Calculated properties

At the GGA-PBEsol level, chalcopyrite CuBSe2 in I-42d shows a formation energy from the elements of -0.13 eV/atom.
At the LDA level, cubic Cu3HgTe4 in P-43m shows a formation energy from the elements of 0.02 eV/atom.